Simulation summary

- ordered Hf₀.₇₅Zr₀.₂₅O₂(001) surface (space group I4̄2m, #121): the study of adsorption in HSE06+D4 (starting from r2SCAN's structures) (remark: on one of two sides that nearly tie) HSE06+D4 adsorption energy of fluorine 1.30 eV
- Si₃B₂N₆ (space group I4̄3m, #217): r2SCAN formation energy from the elements -1.10 eV atom⁻¹
- CrB-type ZrAl (space group Cmcm), (130) surface: r2SCAN electron work function 4.09 eV
- Mg₂InPN₄ (space group I4̄2m, #121): r2SCAN+rVV10 magnetic moment per atom 0.00 μB/atom
- OsAsSe (space group P21/c): G₀W₀@r2SCAN (with r2SCAN's spin-orbit coupling added) theoretical E_g^dir (G0W0+SOC) 1.53 eV, theoretical minimum direct gap minus fundamental gap from G0W0 with spin-orbit coupling 0.23 eV
- Hf3Zr2TaC4N2 (space group Pmma): PBEsol average volume per atom 11.8 Å3/atom
- Sn2Ta2O7 (space group Fd-3m), (111) surface: r2SCAN+rVV10 (remark: perhaps lowered by a distortion) surface energy 0.96 J/m²
- Li₅RhPd₄In₆(211) surface (space group F4̄3m, #216): r2SCAN+rVV10 (remark: perhaps lowered by a distortion) surface energy 1.14 J/m²
- Ca₄As₂O (space group Pnma, #62): r2SCAN+rVV10 formation energy from the elements -1.83 eV atom⁻¹
- FePt₂Zn (space group P4/mmm, #123): r2SCAN formation energy from the elements -0.48 eV atom⁻¹
- LaTh₃Ru₄ (space group P2₁/m, #11), NSP calculation: r2SCAN density 11.44 g cm⁻³, cohesive energy per atom 6.30 eV atom⁻¹, density of states at the Fermi energy 0.625 per eV per atom
- Ti₃CN₂ (space group Immm, #71): r2SCAN average volume per atom 9.7 Å3/atom